At the vdW-DF level, Sr₃Ca₃GeO₈ (space group #12) (remark: doubtful: it includes the strain energy of another functional's geometry) shows an excess enthalpy over a mechanical mixture of Fm3̄m Ca₆GeO₈ and Fm3̄m Sr₆GeO₈ of 29.27 meV/atom.